Computed values

compound  symmetry  system  theory  remark  E_surf [J m-2]
(111)-oriented fluorite-type cobalt disilicide surface  Fm-3m  15.4 Å film  AM05  doubtful: it includes the strain energy of another functional's geometry  1.7
(11-20)-oriented La2ScAlO6 surface  R-3  5.6 Å film  SevenNet-l3i5 (machine-learned potential)  -  0.9
(100)-oriented titanium monosilicide surface  Cmmm  10.8 Å film  r2SCAN+rVV10  -  1.8
(010)-oriented CoPtNi surface  Imm2  3.6 Å film  PBE  -  2.1